Computed values

With r²SCAN, we obtain for ordered Hf0.25Ti1.75N (Imm2, no. 44) an E_f of -1.4 eV/atom.
Calculations on Nb3VO10 (P1) with HSE06 yield an E_f of -2.7 eV/atom.
Calculations on V3Zr2Hf3N8 (R3m, no. 160) with PET-OMat-S (machine-learned potential) yield an E_f of -1.5 eV/atom.
Calculations on W4CoCuAl10 (P4/mmm) with PET-OMat-S (machine-learned potential) yield an E_f of -0.1 eV/atom.
Calculations on V5Al3 (I-4m2) with PET-OMAD-S (machine-learned potential) yield an E_f of -0.1 eV/atom.
With r²SCAN, we obtain for Zn6CuRuCa2 (C2/m, no. 12) an E_f of -0.1 eV/atom.
With BEEF-vdW, we obtain for Hf2GaC (P63/mmc) (remark: doubtful: it includes the strain energy of another functional's geometry) an E_f of -0.8 eV/atom.
With PBEsol, we obtain for Li2SnF6 (P321) an E_f of -2.7 eV/atom.
Calculations on Rh8WV3 (C2/m, no. 12) with r2SCAN+SOC (remark: doubtful: it includes the strain energy of another functional's geometry) yield an E_f of -0.3 eV/atom.
Calculations on CrZrV2N4 (Pmmm, no. 47) with r²SCAN yield an E_f of -1.2 eV/atom.
Calculations on SnPd2Ca2Ge3 (Cm, no. 8) with SOGGA (remark: doubtful: it includes the strain energy of another functional's geometry) yield an E_f of -0.7 eV/atom.
With HSE06, we obtain for PtB (platinum monoboride) (I4/mmm, no. 139) (remark: doubtful: it includes the strain energy of another functional's geometry) an E_f of -0.3 eV/atom.
With SevenNet-0+D3(BJ) (machine-learned potential), we obtain for ZnRbI3 (C2/m, no. 12) an E_f of -1.3 eV/atom.
With WC, we obtain for AlCo2Zr (Pm-3m, no. 221) (remark: doubtful: it includes the strain energy of another functional's geometry) an E_f of -0.4 eV/atom.
With MACE-MPA-0 (machine-learned potential), we obtain for Ba2CaMgPt4Ga4 (C2/m) an E_f of -0.8 eV/atom.
Calculations on Zn3Hf5 (P4/mmm, no. 123) with N12 (remark: doubtful: it includes the strain energy of another functional's geometry) yield an E_f of -0.2 eV/atom.
Calculations on Cd2SiO4 (cadmium orthosilicate) (Fddd, no. 70) with MACE-MPA-0 (machine-learned potential) yield an E_f of -2.0 eV/atom.
With HSE06, we obtain for YFe4Si2 (P42/mnm) (remark: doubtful: it includes the strain energy of another functional's geometry) an E_f of -0.2 eV/atom.
With HSE06, we obtain for Cd2BiSbO6 (R3) an E_f of -1.2 eV/atom.
Calculations on Y4Co4InGa (P4/m) with HSE06 (remark: doubtful: it relaxed to a cell whose proportions differ from the given one's by over 8%) yield an E_f of -0.4 eV/atom.
Calculations on Ga4AlN3As2 (P1, no. 1) with r²SCAN yield an E_f of -0.5 eV/atom.
With PBEsol, we obtain for GaAuCa2 (Amm2, no. 38) an E_f of -0.6 eV/atom.
With optB88-vdW, we obtain for CrPS4 (C2/m) (remark: doubtful: it includes the strain energy of another functional's geometry) an E_f of -0.6 eV/atom.
Calculations on Sn2Ge7Si3 (Cm, no. 8) with r²SCAN yield an E_f of 0.1 eV/atom.